Computed values

Hf₃Te₂ (space group I4/mmm) by rVV10 => calculated band gap 0.00 eV
(112̄0)-oriented In₃PSb₂ surface (space group P3̄m1), 8.0 Å thick by PBEsol => calculated band gap 0.00 eV